Computed values

r²SCAN gives Hf3TiC4 (Pm-3m) a net spin moment of 0.0 Bohr magnetons per atom.
r²SCAN+U predicts that Cu3MgSi4O12 (P21/m) has a net spin moment of 0.0 Bohr magnetons per atom.
r²SCAN+rVV10 predicts that AgAsSe3 (P21/c, #14) has a calculated minimum direct band gap of 0.82 eV.
r²SCAN predicts that Ba2CuTe3 (Cmcm) has a formation energy of -1.4 eV/atom.
r²SCAN+rVV10 gives AuGeSe3 (P4/nmm, #129) a net spin moment of 0.0 Bohr magnetons per atom.
ab initio molecular dynamics (r²SCAN, at a learned potential's melting point) predicts that BaGe3Zn (Pnma, #62) (temperature: melting, phases: both) has an AIMD crystal volume at the calculated melting temperature of 24.56 Å^3/atom.
r²SCAN gives HfTi2 (P6/mmm) a maximum local magnetic moment of 0.71 μ_B, a J_s of 0.00 T, a spin polarization ratio at the Fermi energy (absolute value) of 0.00 % and an energy change from FM to the most stable non-FM ordering of -15 meV per magnetic atom.
r²SCAN predicts that the (112) surface of LiCo2MoN4 (I-42m) has a γ_surf of 1.3 J/m^2.
r²SCAN gives LiY (Fd-3m, #227) a formation energy of 0.3 eV/atom.
r²SCAN+rVV10 predicts that Ag5BiS3Se (P-1, #2) has a calculated density of 7.32 g cm⁻³, an energy relative to the most stable decomposition products of 15 meV/atom and a cohesive energy E_c of 3.22 eV/atom.
r²SCAN gives the (103) surface of ZrFeCo4Al2 (I41/amd) a γ_surf of 2.4 J/m^2.
r²SCAN predicts that CaIr2O5 (Pm, #6) has a formation energy of -1.5 eV/atom.